Simulation summary

Q: What does DD-PBE0 on HSE06 geometries give for Si on Hf's site next to Y on Hf's site in HfO2 (space group Pca21) (charge 0, spin 1/2, about C1 symmetry) (remark: a lower, rearranged state exists; the electron may be partly the host's own)?
A: The net spin on all the Hf atoms is -0.03 electrons, the net spin on all the O atoms is 1.03 electrons, the net spin on all the Si atoms is 0.00 electrons and the net spin on all the Y atoms is 0.00 electrons.

Task: estimate the rev-vdW-DF2//r2SCAN+rVV10 result for the etch step (*O)SiF3 + H2O(g) → *OH + SiF3(OH)(g) (H2O breaking the last Si-O back bond; once the site has reacted with 2 HF) on α-quartz SiO$_{2}$ (10-10) slab, vicinal silanol coverage 7.6 nm⁻² (A$_{cell}$ = 1.31 nm²) (remark: not checked against measurements).
Answer: adsorption energy before reaction (negative if bound) -0.69 eV, reaction energy (from the separated reactants to the separated products) 0.04 eV, reaction energy (from the separated reactants to the separated products, at the best site found) 0.00 eV, reaction energy (from the separated reactants to the adsorbed products, before desorption) -0.67 eV and desorption energy of the gaseous product 0.72 eV